DFT results

MoNbSi4 [C2/m, no. 12] by vdW-DF-C09 => mean density of states in a window of roughly ±0.2 eV centred on E_F 0.284 states/eV per atom